Task: estimate the r2SCAN+U result for Cu24 Fe2 O15 (C2).
Answer: net magnetic moment 0.00 μB per atom

Task: estimate the r2SCAN result for Al5 N4 (I4̄m2).
Answer: net magnetic moment 0.00 μB per atom

Q: What does r2SCAN give for Ga2 O5 Si1 (Pnnm)?
A: The net magnetic moment is 0.00 μB per atom.

Q: What does PBEsol give for hexagonal Laves phase ZrAl₂?
A: The net magnetic moment is 0.00 μB per atom.

Q: What does r2SCAN give for KGe3N3 (P21/c)?
A: The net magnetic moment is 0.00 μB per atom.

Q: What does r2SCAN give for Cr1 Fe1 La1 Mn1 N4 (I4̄)?
A: The net magnetic moment is 0.25 μB per atom.

Task: estimate the r2SCAN+U result for Ir1 O3 V1 (P3̄1m) (remark: the magnetic order is undecided).
Answer: net magnetic moment 0.10 μB per atom

Task: estimate the r2SCAN+rVV10 result for As1 Fe1 Nb1 Ni1 (P2₁/m) (remark: the magnetic order is undecided).
Answer: net magnetic moment 0.64 μB per atom

Q: What does r2SCAN give for Fe4 Ni2 Sc2 Si6 Y1 (I4/mmm)?
A: The net magnetic moment is 0.67 μB per atom.

Task: estimate the r2SCAN result for Cu3 Hf1 O5 (P2₁/c).
Answer: net magnetic moment 0.00 μB per atom

Task: estimate the r2SCAN result for Au6 Co1 Pd2 Zn9 (P3̄1m).
Answer: net magnetic moment 0.10 μB per atom

Q: What does r2SCAN+rVV10 give for CoAu2Te5 (P-3m1)?
A: The net magnetic moment is 0.00 μB per atom.